compound & case & theory & remark & lowest eigenvalue of the elastic dipole tensor in charge state +1, with the Fermi level at the VBM (positive for lattice expansion) [eV] & P_2 (principal elastic dipole components ordered P_1 ≤ P_2 ≤ P_3, positive = expansive), q = +1, E_F = E_VBM [eV] & largest principal value of the elastic dipole tensor in charge state +1 with the Fermi level at the VBM (positive for lattice expansion) [eV] \\
\hline
GaN & B substituting for Ga paired with a Ga self-interstitial, in its lowest form at each charge & DD-r2SCAN & not checked against measurements & 11.8 & 16.0 & 26.6 \\